Calculated properties

NaSr3Be3(BO3)3F4 in R3m by DFT-r2SCAN → highest thickness-shear piezoelectric coupling K² 12.4 %, maximum effective transverse piezoelectric stress constant of a clamped thin film 1.05 C m⁻², maximum harvesting FOM (e31,f)²/(ε_0ε_r) 13.3 GPa
MoOF in P3m1 by r2SCAN+U+rVV10 and HSE06 → highest thickness-shear piezoelectric coupling K² 2.1 %, maximum effective transverse piezoelectric stress constant of a clamped thin film 0.29 C m⁻², maximum harvesting FOM (e31,f)²/(ε_0ε_r) 0.98 GPa
AlZrSbO6 in P4_2nm by DFT-r2SCAN → highest thickness-shear piezoelectric coupling K² 1.1 %, maximum effective transverse piezoelectric stress constant of a clamped thin film 0.53 C m⁻², maximum harvesting FOM (e31,f)²/(ε_0ε_r) 1.9 GPa
KGdGeS4 in P21 by r2SCAN+rVV10 and HSE06 → highest thickness-shear piezoelectric coupling K² 1.2 %, maximum effective transverse piezoelectric stress constant of a clamped thin film 0.18 C m⁻², maximum harvesting FOM (e31,f)²/(ε_0ε_r) 0.43 GPa
AgAlGeTe4 in I-4 by r2SCAN+rVV10 and r2SCAN → highest thickness-shear piezoelectric coupling K² 0.5 %, maximum effective transverse piezoelectric stress constant of a clamped thin film 0.13 C m⁻², maximum harvesting FOM (e31,f)²/(ε_0ε_r) 0.14 GPa
Al7Te10 in R32 by r2SCAN+rVV10 and r2SCAN → highest thickness-shear piezoelectric coupling K² 0.2 %, maximum effective transverse piezoelectric stress constant of a clamped thin film 0.07 C m⁻², maximum harvesting FOM (e31,f)²/(ε_0ε_r) 0.06 GPa
Mn4P6ON12 in I-43m by r2SCAN and HSE06 → highest thickness-shear piezoelectric coupling K² 0.4 %, maximum effective transverse piezoelectric stress constant of a clamped thin film 0.16 C m⁻², maximum harvesting FOM (e31,f)²/(ε_0ε_r) 0.35 GPa
ordered Hg0.5Zn0.5Se in Pmn2_1 by r2SCAN+rVV10 and r2SCAN → highest thickness-shear piezoelectric coupling K² 2.3 %, maximum effective transverse piezoelectric stress constant of a clamped thin film 0.30 C m⁻², maximum harvesting FOM (e31,f)²/(ε_0ε_r) 0.68 GPa
AgAuCr2Se4 in P-6m2 by r2SCAN and PBEsol+U → highest thickness-shear piezoelectric coupling K² 0.0 %, maximum effective transverse piezoelectric stress constant of a clamped thin film 0.04 C m⁻², maximum harvesting FOM (e31,f)²/(ε_0ε_r) 0.02 GPa
rubidium beryllium fluoroborate in R32 by DFT-r2SCAN → highest thickness-shear piezoelectric coupling K² 0.0 %, maximum effective transverse piezoelectric stress constant of a clamped thin film 0.04 C m⁻², maximum harvesting FOM (e31,f)²/(ε_0ε_r) 0.03 GPa
half-Heusler ZrIrAs by DFT-r2SCAN → highest thickness-shear piezoelectric coupling K² 0.5 %, maximum effective transverse piezoelectric stress constant of a clamped thin film 0.31 C m⁻², maximum harvesting FOM (e31,f)²/(ε_0ε_r) 0.5 GPa
AsP2O7 in P1 by DFT-r2SCAN → highest thickness-shear piezoelectric coupling K² 9.2 %, maximum effective transverse piezoelectric stress constant of a clamped thin film 0.86 C m⁻², maximum harvesting FOM (e31,f)²/(ε_0ε_r) 8.0 GPa